Simulation summary

formula	space group	system	functional	calculated band gap [eV]
V2Ru3Ge2	R3m, #160	(11-20) slab, 4.1 Å thin film	HSE06 hybrid DFT	0.0